DFT results

| compound | space group | method | result |
|---|---|---|---|
| NaV<sub>5</sub>S<sub>8</sub> | No. 8 | r²SCAN | field gradient Vzz (Na) -0.40 ×10²¹ V/m²; field gradient's asymmetry (Na) 0.16; quadrupole coupling size (Na) 1.01 MHz; highest NQR line (Na) 0.506 MHz |
| Ba<sub>5</sub>Ru<sub>3</sub>O<sub>12</sub> | No. 62 | r²SCAN | mean Bader charge (Ba) 1.61 e; mean Bader charge (Ru) 1.88 e; mean Bader charge (O) -1.14 e |
| CoNb4C2S4 | P2/m | r²SCAN | resistivity times mean free path along worst axis 113 ×10⁻¹⁶ Ω m² |
| CaMnNiGe<sub>2</sub> | No. 119 | r²SCAN | mean Bader charge (Ca) 1.39 e; mean Bader charge (Mn) 0.53 e; mean Bader charge (Ni) -0.32 e; mean Bader charge (Ge) -0.80 e |
| TiPd<sub>6</sub>Al<sub>2</sub> | No. 12 | r²SCAN | mean interband ε2 from 800 to 2500 nm 45 |
| Hf<sub>3</sub>Zn<sub>2</sub>Ga<sub>2</sub> | No. 71 | r²SCAN | field gradient Vzz (Zn) 3.28 ×10²¹ V/m²; field gradient's asymmetry (Zn) 0.35; quadrupole coupling size (Zn) 9.68 MHz; highest NQR line (Zn) 2.84 MHz; field gradient Vzz (Ga) 7.23 ×10²¹ V/m²; field gradient's asymmetry (Ga) 0.04 |
| Co<sub>3</sub>RhAs<sub>4</sub> | No. 6 | r²SCAN | states at the Fermi level 0.30 per eV per atom |
| Y<sub>3</sub>RuGa<sub>3</sub>Sn<sub>2</sub> | No. 189 | r²SCAN | permittivity at 633 nm (ε1) 11; permittivity at 633 nm (ε2) 17 |